Calculated properties

- monoclinic HfO2 in P21/c, interstitial O, charge +1, spin 1/2, about C1 symmetry, nucleus: Hf with 8 O at 2.08 to 2.28 Å, 2.17 Å from the atom with the most spin: r²SCAN on HSE06 geometries (remark: the isotropic part lacks core polarization) isotropic hyperfine coupling constant of ¹⁷⁷Hf -15.5 MHz, axial part (A∥ − A_iso)/2 of the ¹⁷⁷Hf hyperfine tensor -0.41 MHz